Simulation summary

| formula | system | theory | min. Ti-N bond distance [Å] | max. Ti-N bond distance [Å] | distance from surface Ti to the bonded F atom of the adsorbate [Å] |
|---|---|---|---|---|---|
| pristine TiN(100) | surface Ti atom (bonded to 5 N, and to F of the adsorbate; 0.1 Å below the adsorbate-free surface's top heavy atom; one of 2 alike) beside intact adsorbed CF2, coverage 0.86 × 10¹⁴ cm⁻² | r²SCAN+rVV10 | 2.01 | 2.24 | 2.41 |